Simulation summary

Compound	Space group	System	Method	Remark	Result	expt.
Na2SrGeS4	No. 121	-	LDA	-	harmonic mean of the directional hole effective masses 1.172 m₀	-
HfZrTiN3	Imm2	(010) surface, 6.7 Å film	GGA-PBE	-	specific surface energy 1.3 J m-2	-
Ni2MnGa	No. 139	(100) surface, film thickness 5.7 Å	GGA-PBE	-	vacuum work function 4.4 eV	-
ordered W0.8Mo0.2S2	No. 8	neutral H interstitial (H_i), 30-atom cell, μ_i = μ_i(pure element)	rVV10	-	defect formation enthalpy ΔH_f 1.8 eV	-
LiBaBi	No. 189	(10-10) surface, film thickness 14.5 Å	LDA	doubtful: it includes the strain energy of another functional's geometry	specific surface energy 0.6 J m-2	-
Ba2TiNbO6	No. 65	N substituting for O (NO) (next to 2 Ti), site fraction 1/18	r2SCAN+D3(BJ)	doubtful: it includes the strain energy of another functional's geometry	substitutional energy 3.4 eV	-
CaC2-II	-	(010) surface, film thickness 6.1 Å	GGA-PBEsol	-	electron affinity χ 3.2 eV	-
BaCaAu2Si2	Pmm2	neutral Ca vacancy, 24-atom cell	GGA-PBEsol	-	average DOS within approximately ±0.4 eV of the Fermi level 0.530 states/eV per atom	-
Bi2O2Se	No. 139	(100) surface, film thickness 3.9 Å	GGA-PBE	-	E_vac − E_VBM 5.2 eV	Bi2O2Se (I4/mmm): ionisation energy 5.1 eV (n-type, valence band level)
SnGeSeTe	No. 160	neutral missing Sn atom (VSn), calculated in a cell of 28 atoms	HSE	-	calculated widest band gap in the vicinity of the Fermi level 0.752 eV; calculated occupied-unoccupied gap 0.032 eV	-
cubic Y2O3	No. 206	neutral missing Y atom (VY) (site 2 of 2), O-rich case, periodic cell with 40 atoms	LDA	doubtful: it includes the strain energy of another functional's geometry	defect formation enthalpy ΔH_f 4.5 eV	-
NbSiC2	No. 156	neutral missing Nb atom (VNb) (site 1 of 3), calculated in a cell of 48 atoms	GGA-PBE	-	average DOS within approximately ±0.4 eV of the Fermi level 0.357 states/eV per atom	-